Calculated properties

At the r2SCAN+rVV10 level, the reaction Si-O + HF → Si-F + H-O of one molecule with one Si-O bond in SiO2 in non-crystalline form (mean value for 3 representative bonds) (remark: barely checked against measurements; a learned potential made the glass; probably about 0.2 eV too low, to judge by coupled cluster on molecules) shows an energy of the transition state with respect to the separated reactants (free molecule and glass) of 0.87 eV and an E_TS − E(lowest state of the molecule beside the bond) of 1.31 eV.